| Crystal | Symmetry | System | Method | Electron affinity χ [eV] |
|---|---|---|---|---|
| (11-20) Al2NP surface | P3m1 | film thickness 8.7 Å | LDA | 3.99 |